Calculated properties

Crystal  Theory  Result
trigonal MgAl2C2(0001)/hexagonal MoSe2(0001)  r2SCAN+rVV10 with HSE06 band edges  valence-band offset (MgAl2C2 minus MoSe2) 0.982 eV; conduction-band offset (MgAl2C2 minus MoSe2) 2.11 eV
rhombohedral Bi2Te3(0001)/cubic TlBr(110), coincidence cell 2  r2SCAN+rVV10 with HSE06 band edges  valence-band offset (Bi2Te3 minus TlBr) 0.459 eV; conduction-band offset (Bi2Te3 minus TlBr) -1.13 eV